Calculated properties

crystal  symmetry  system  method  remark  result
Σ41 (540)[001] symmetric tilt grain boundary in bcc Mo  -  -  RPBE  not checked against measurements  work of separation 4.26 J/m²
bare Ru(0001)  -  reaction hexyne → C6H9* + H* (by C-H scission; hexyne = 3-hexyne), 1.01 nm² cell, gas at 10 Pa  transition-state theory on r²SCAN+rVV10  this method missed its lab check on sticking probabilities  Arrhenius activation energy of the reaction from the adsorbed state (250 °C) 0.25 eV; log10 of the prefactor of the reaction from the adsorbed state in s⁻¹ (250 °C) 13.2; log10 of the rate constant of the reaction from the adsorbed state in s⁻¹ (250 °C) 10.7; log10 of the reverse rate constant in s⁻¹ (250 °C) 6.9; log10 of the reaction probability per collision (250 °C) 0.0
bare Co(0001) surface  -  reaction Ru(EtCp)2 → C14H17Ru* + H* (by C-H scission; Ru(EtCp)2 = bis(ethylcyclopentadienyl)ruthenium), 0.84 nm² cell, gas at 10 Pa  transition-state theory on optB88-vdW//r²SCAN+rVV10  r2SCAN+rVV10 missed its lab check on sticking probabilities; a lower, reacted state exists; assumes that the H is carried off; crowded by its periodic images; the saddle may be that of another motion; with estimated vibrations  log10 of the net rate per site in s⁻¹, ignoring competing reactions (150 °C) 4.0; log10 of the net rate per site in s⁻¹, ignoring competing reactions (250 °C) 3.5; log10 of the net rate per site in s⁻¹, ignoring competing reactions (350 °C) 2.8; log10 of the net rate per site in s⁻¹, ignoring competing reactions (450 °C) 2.3
diamond cubic Si  Fd-3m  Ca on Si's site  r²SCAN  -  unpaired electrons (charge +2) 0.0; unpaired electrons (charge +1) 1; unpaired electrons (charge 0) 0.0; unpaired electrons (charge -1) 1; unpaired electrons (charge -2) 0.0; local moment on the Ca atom (charge +1, in its PAW sphere) 0.06 μB
gas-phase dissociative ionization e⁻ + CoH(chd) → CoH + chd⁺ + 2 e⁻  -  chd: 1,3-cyclohexadiene  B2GP-PLYP-D3(BJ)//ωB97X-D3(BJ)  not checked against measurements; spin-contaminated; an electronic state is unsure  thermochemical threshold energy at 0 K 9.83 eV
the gas-phase ligand exchange GeCl4 + Al(N(CH3)2)3 → GeCl3N(CH3)2 + Al(N(CH3)2)2Cl  -  -  PW6B95-D3(BJ)//ωB97X-D3(BJ)  not checked against measurements  activation enthalpy at 298 K (from separated reactants, singlet path) -7.7 kJ/mol
reaction TiOBr⁺(g) → TiBr⁺(g) + O(g)  -  -  ωB97M-V//ωB97X-D3(BJ)  not checked against measurements; unsure, as CCSD(T) disagrees  dissociation energy at 0 K 5.65 eV
Si vacancy (V_Si) near the interface of SiO2 with the polar basal faces of 4H-SiC  -  6.4 Å into the 4H-SiC from interface 2, the C face, (000-1), of 4H-SiC against SiO2, at a site bonded to 4 C  TASK  one site in one model; the same calculation in HSE06 missed its lab check  transition level above valence band of 4H-SiC (-1/-2) 1.98 eV; transition level above valence band of 4H-SiC (-2/-3) 2.35 eV; transition level above valence band of 4H-SiC (-3/-4) 2.87 eV
hydroxylated monoclinic HfO2(-111), with 2.3 terminal OH and 2.3 bridging OH per nm²  -  band of the skeletal bend at W bonded to five F and two O (mixed with the skeletal bend at Hf bonded to F and six O; the 3rd highest in wavenumber of 3 such; one mode per cell) at the reacting site after the step O-H* + WF6 → O-WF5* + HF, 1.3 nm² cell  r²SCAN+rVV10  such values missed their lab check in r2SCAN+rVV10; the product may have lower forms; less sure, as it couples to atoms that were held  harmonic wavenumber 318 cm-1; harmonic wavenumber with D in place of H 317 cm-1
intermediate in the gas-phase ligand metathesis RhCl(CO)2 + Al(CH3)3 → Rh(CH3)(CO)2 + Al(CH3)2Cl  -  singlet, with both the old and the new bonds  ωB97M-V//ωB97X-D3(BJ)  not checked against measurements  enthalpy at 298 K relative to the separated reactants -170.1 kJ/mol
amorphous ternary oxide containing indium and zinc in a mole ratio of 1 to 2  -  O atom (bonded to 1 In and 3 Zn at 1.94 to 2.14 Å) (the higher in coupling of 2 such), defect-free, quenched sample 2  LAK on r²SCAN geometries  such values missed their lab check; a learned potential made the glass  quadrupole coupling C_Q of ¹⁷O 3.04 MHz
oxygen vacancy after H addition in the near-interface region of Al2O3 (amorphous) on In2O3(001) (bixbyite)  -  0.1 Å into the amorphous Al2O3 from interface 1  TASK  one site in one model; a metastable level in HSE06; the passivant doesn't stay bonded at the defect; the same calculation in HSE06 missed its lab check  transition level above valence band of bixbyite In2O3 (+3/+2) 2.08 eV; transition level above valence band of bixbyite In2O3 (+2/+1) 1.85 eV